Calculated properties

DFT (PBEsol) run on tetragonal Sc2FeAl4Si2 (space group I4/mmm, no. 139), neutral Sc vacancy defect (Vac_Sc), 36-atom host supercell, chemical potentials taken from the elemental phases (remark: doubtful: it relaxed to a cell whose proportions differ from the given one's by over 8%) finished: ΔEf = 3.46 eV
HSE06 hybrid DFT run on tetragonal Pt2CuAl2 (space group P4/mbm, no. 127), Pt-site Fe (Fe_Pt), 1 out of 12 finished: DOS within ~0.4 eV of EF = 0.203 states/eV per atom
HSE06 hybrid DFT run on orthorhombic Rh2Si (space group Pnma, no. 62), (100) surface, 10.7 Å thick film finished: DOS within ~0.2 eV of EF = 0.502 states/eV per atom
PET-OMat-S (machine-learned potential) run on tetragonal Ag5Cu4 (space group I4mm, no. 107), neutral Ag vacancy defect (Vac_Ag) (site 1 of 5), 36-atom supercell, Ag-rich conditions finished: ΔEf = 0.65 eV
r2SCAN+rVV10 run on orthorhombic ordered Rh7Si0.5Ge0.5 (space group Fmm2, no. 42) (remark: doubtful: it includes the strain energy of another functional's geometry) finished: energy of mixing ΔE_mix (reference states: Rh7Ge and Rh7Si, both in space group Pmm2) = -0.498 meV atom⁻¹
DFT (PBEsol) run on orthorhombic La2AgZn4Ge3 (space group C222, no. 21), Ge-site In (In_Ge) (4-fold site), 1 out of 9 finished: DOS within ~0.4 eV of EF = 0.317 states/eV per atom
HSE06 hybrid DFT run on rhombohedral Ti3Hf2C2N3 (space group R-3m, no. 166), neutral H interstitial defect (H_i), 40-atom host supercell, chemical potentials taken from the elemental phases (remark: doubtful: it includes the strain energy of another functional's geometry) finished: ΔEf = 1.70 eV
vdW-DF run on tetragonal RbTlClBr (space group P4/mmm, no. 123), neutral Rb vacancy defect (Vac_Rb), 32-atom host supercell, chemical potentials taken from the elemental phases (remark: doubtful: it includes the strain energy of another functional's geometry) finished: ΔEf = 4.49 eV